DFT results

1. Ni5CoH3 (P31m): r2SCAN net spin moment 0.00 Bohr magnetons per atom